{"formula": "4H-CSi", "case": "silicon-scandium pair (Si_C–Sc_Si), in its lowest form at each charge", "xc": "HSE06", "remark": "not checked against measurements", "relaxation volume (charge +1, Fermi level at the valence band top) [Å³]": 17.6, "relaxation volume (charge +1, Fermi level at the conduction band bottom) [Å³]": 18.0, "slope of the formation energy with tensile biaxial strain in the (001) plane (charge +1, Fermi level at the valence band top) [meV/%]": -423, "slope of the formation energy with tensile strain under uniaxial stress along [100] (charge +1, Fermi level at the valence band top, minimum over orientations) [meV/%]": -287, "slope of the formation energy with tensile strain under uniaxial stress along [100] (charge +1, Fermi level at the valence band top, maximum over orientations) [meV/%]": -32}
{"formula": "amorphous In-Ga oxide (In:Ga = 1:5)", "case": "Ga atom (bonded to 4 O; to 5 O without the defect; 3.80 Å from the defect) at an O vacancy holding one H (charge +1; as H on metal; the missing O was bonded to 1 In and 2 Ga; nearest metals Ga at 1.7 Å, In at 2.2 Å, Ga at 2.8 Å, Ga at 3.0 Å and Ga at 3.3 Å)", "xc": "r2SCAN", "remark": "such values missed their lab check; a learned potential made the glass; includes a lasting rearrangement of the glass", "quadrupole coupling C_Q of ⁷¹Ga [MHz]": 20.1, "field-gradient asymmetry η": 0.23}
{"formula": "Si-terminated IrSi(011) (axes b < a < c) with 2.5 Cl per nm² preadsorbed plus adsorbed atomic H", "case": "1.57 nm² cell", "xc": "rev-vdW-DF2", "shortest bond from adsorbate H to surface Ir [Å]": 1.60}
{"formula": "monoclinic O2Zr", "sg": "P21/c, no. 14", "case": "vacancy-aluminum pair (V_O–Al_Zr), charge +2, spin 1/2, on the O site with 3 Zr at a mean 2.09 Å, about C1 symmetry, nucleus: O with 3 Zr at 2.02 to 2.23 Å, 2.58 Å from the atom with the most spin", "xc": "HSE06", "isotropic ¹⁷O hyperfine coupling a [MHz]": -14.9, "axial ¹⁷O hyperfine coupling b (A∥ = a + 2b) [MHz]": -9.14, "quadrupole coupling eQVzz/h of ¹⁷O [MHz]": -1.15, "field-gradient asymmetry η": 0.72, "net spin on the atom (in its Voronoi cell) [electrons]": 0.051, "net s spin on the atom (in its PAW sphere) [electrons]": 0.002}
{"formula": "amorphous In-Zn-O with In:Zn = 2:1", "case": "O atom (bonded to 2 In and 2 Zn; to 1 In and 3 Zn without the defect; 3.07 Å from the defect) at interstitial H (charge -1; as a hydroxyl; nearest metals Zn at 2.5 Å, Zn at 2.7 Å, In at 2.7 Å, In at 3.0 Å and In at 3.0 Å)", "xc": "LAK on r²SCAN geometries", "remark": "such values missed their lab check; a learned potential made the glass; the structure isn't a minimum in HSE06; it may ionize in a larger cell; metals trap two of the electrons, and in HSE06 such forms are almost never as stable as charge +1; includes a lasting rearrangement of the glass", "quadrupole coupling C_Q of ¹⁷O [MHz]": -1.85}
{"formula": "Si-I", "case": "antimony-gold pair (Sb_Si–Au_Si), charge 0, spin 1, about C3v symmetry, nucleus: Si with 4 Si at 2.35 to 2.37 Å, 3.83 Å from the atom with the most spin, mean of 6 alike", "xc": "DD-PBE0 on HSE06 geometries", "remark": "the ground state is unsure", "net spin on the atom (in its Voronoi cell) [electrons]": 0.041}
{"formula": "monoclinic HfO2", "sg": "P21/c, no. 14", "case": "nitrogen-titanium pair (N_i–Ti_Hf), charge +2, spin 1/2, about C1 symmetry, nucleus: O with 4 Hf at 2.08 to 2.26 Å, 2.46 Å from the atom with the most spin", "xc": "HSE06", "isotropic ¹⁷O hyperfine coupling a [MHz]": -10.6, "axial ¹⁷O hyperfine coupling b (A∥ = a + 2b) [MHz]": -2.87, "quadrupole coupling eQVzz/h of ¹⁷O [MHz]": -1.15, "field-gradient asymmetry η": 0.45, "net spin on the atom (in its Voronoi cell) [electrons]": 0.015, "net s spin on the atom (in its PAW sphere) [electrons]": 0.001}
{"formula": "amorphous In-Ga-Zn oxide (In:Ga:Zn = 2:3:1)", "case": "O atom (bonded to 2 In and 1 Ga; 3.28 Å from the defect) at an O vacancy (charge 0; the missing O was bonded to 2 In and 2 Ga; nearest metals Ga at 1.7 Å, In at 1.9 Å, Ga at 2.6 Å, In at 2.7 Å and Ga at 3.6 Å)", "xc": "r2SCAN", "remark": "not checked against measurements; a learned potential made the glass; with the core hole its sign may differ", "initial-state O 1s binding-energy shift (relative to its element's mean in the defect-free film) [eV]": -0.33, "initial-state O 1s binding-energy shift (relative to the same atom without the defect) [eV]": 0.17}